1. Cu1 Ru3 Zr4 [Pmmm]: r²SCAN plasma frequency 4.35 eV, rms Fermi velocity 5.03 ×10⁵ m/s, resistivity times mean free path 14.2 ×10⁻¹⁶ Ω m², lowest plasma frequency 3.50 eV, highest plasma frequency 4.76 eV, resistivity times mean free path along best axis 11.9 ×10⁻¹⁶ Ω m²